1. Ag₃Al in Pm-3m, cubic: DFT (PBEsol) formation energy -0.09 eV/atom
2. Ti3SiGe in Cmcm: HSE06 hybrid DFT density of states within about 0.2 eV of the Fermi level 0.545 states/eV per atom, shear modulus (Hill average) 62.42 GPa, Young's modulus (Hill average) 162.7 GPa, Poisson's ratio (Hill average) 0.303, longitudinal speed of sound in a polycrystal 6.663 km/s, transverse speed of sound in a polycrystal 3.543 km/s